First-principles data

compound & symmetry & system & method & remark & result \\
\hline
beta-trisilicon tetranitride & - & N vacancy ($\mathrm{V_{N}}$), charge 0, spin 1/2, on the N site with 3 Si at a mean 1.73 Å, about Cs symmetry, nucleus: Si with 3 N at 1.76 to 1.80 Å, 3.02 Å from the atom with the most spin & DD-PBE0 on HSE06 geometries & - & local spin population from Voronoi analysis 0.102 electrons \\
Ru & P63/mmc & Ag on Ru's site at the top of the slip by 1/3[-12-10] on (10-10) & RPBE on r2SCAN geometries & not checked against measurements; the reference site may not be converged & E$_{seg}$ at the site nearest the fault plane, negative for binding -0.562 eV \\